First-principles data

Cu3SrO4 in #47 by r2SCAN, from the optical spectrum => Drude plasma energy ħω_p 4.41 eV
IrTh5Te4 in #12 by r2SCAN+rVV10, from the optical spectrum => Drude plasma energy ħω_p 2.49 eV